Computed values

wurtzite AlN (P63mc), Ga on Al's site next to Si on Al's site, charge -1, atom: Ga with 4 N at 2.08 to 2.62 Å, part of the defect by HSE06 ΔSCF on r2SCAN geometries (remark: such values missed their lab check, which had only other elements) -> Ga 2p core-level binding energy shift relative to substitutional Ga on the Al site in charge state 0 -1.47 eV
porous OSG (SiCOH) with CH3/Si = 2/3 (Si$_{27}$C$_{18}$O$_{45}$H$_{54}$ cell), reaction Si-CH3 + H2S → Si-SH + CH4 of one molecule with one Si-CH3 bond, transition-state structure for one Si–C bond (initially 1.84 Å) chosen for its low-lying TS, where the attacked Si has 3 O and 1 C neighbors and the leaving C has 3 H and 1 Si, at 111°, 111° and 112° to the bond by r2SCAN+rVV10 (remark: the glass is a bond-switching model) -> Bader charge on the attacked Si atom 3.14 e, AIM charge on the departing carbon atom -0.57 e, q$_{Bader}$(S of the molecule) -0.49 e, Bader effective charge of the H atom that undergoes transfer 0.14 e
amorphous In-Zn-O with In:Zn = 1:2, pristine structure by r2SCAN with semicore states (remark: such values missed their lab check, which had only other elements; a learned potential made the glass) -> mean absolute C_Q(¹¹⁵In), avg. of 7 quenched samples 206 MHz, ¹¹⁵In NMR quadrupolar coupling C_Q (mean absolute value, minimum over 7 melt-quench models) 190 MHz, average absolute indium-115 quadrupole coupling constant C_Q (largest of 7 quenched samples) 227 MHz, 1σ inter-sample scatter of the mean ¹¹⁵In NQCC magnitude, C_Q, over 7 quenched models 14 MHz
bare monoclinic HfO2(001), surface Hf atom (bonded to 4 O, and to O of the adsorbate; 0.9 Å below the adsorbate-free surface's top heavy atom) beside reacted Si(OEt)4 (split into C6H15O3Si (on Hf and O) and C2H5O (on Hf)), coverage 0.95 per nm² by HSE06 ΔSCF on r2SCAN+rVV10 geometries (remark: its lab check passed, but had no case like this; the surface is metastable, as it has a lower form; its calibration, in a metal, may not carry over; other products may be lower; less sure for a transition metal in a compound) -> E$_{B}$(Hf 4f7/2) (adsorbate-free surface E$_{vac}$ = 0, calibrated to one experimental line) 22.34 eV